First-principles data

| crystal | space group | method | B0 [GPa] | experiment |
|---|---|---|---|---|
| AuAg3Y2Mg2 | No. 107 | GGA-PBEsol | 73 | - |
| ZnCaSi | No. 12 | GGA-PBEsol | 66 | - |
| Au5Ti | No. 65 | EAM (force field) | 151 | - |
| ZnSiO3 | No. 38 | MACE-MPA-0+D3(BJ) (machine-learned potential) | 104 | ZnSiO3 (ilmenite): bulk modulus = 216 GPa (K' assumed 4, static compression XRD) |
| CuNCO | Cmcm | rVV10 | 22 | - |
| Ir2LaB2N | No. 139 | SevenNet-0 (machine-learned potential) | 245 | - |
| Ca2V2O7 | C2/m | PET-OMAD-S (machine-learned potential) | 75 | - |
| NiAg4 | I4/m | PET-OMat-S (machine-learned potential) | 102 | - |
| Hf2CuPd | Fm-3m | GGA-PBEsol | 154 | - |
| ordered Mg0.5Hg0.5Te | No. 31 | LDA | 39 | - |
| MgRh2Ga | Fm-3m | GGA-PBEsol | 176 | - |
| ZnBeTe2 | No. 31 | PET-OMat-S+D3(BJ) (machine-learned potential) | 54 | - |